{"formula": "W thermal ALD process WO2Cl2/O2/NH3 on W(110)", "case": "doses: 10 Pa for 2 s then 100 Pa for 10 s then 100 Pa for 10 s, with 5 s purges", "xc": "a mean-field microkinetic model on RPBE//rev-vdW-DF2 (worse than guessing on published processes)", "remark": "this model missed its lab check; saturation is unsure, as dense layers rebuild the surface; no growth of W, with solid W17O47 favoured; that may be false, as this functional puts deposition too far uphill", "net per-cycle W growth at 400 °C [atoms/nm²]": 0.00}